Simulation summary

RPBE ΔSCF on r²SCAN+rVV10 geometries predicts that a surface Mo atom (bonded to 2 H and 10 Mo; level with the adsorbate-free surface's top heavy atom) beside the adsorbed product of the step H2 → H* + H* (H2 dissociates at a bond to H) on bare Mo(110) slab (areal coverage of 0.89 per square nanometer) (remark: the product may have lower forms) has a Mo 3d5/2 BE (vs. E_F, one-point calibration to experiment) of 227.79 eV and a Mo 3d5/2 BE shift from the substrate signal of -0.11 eV.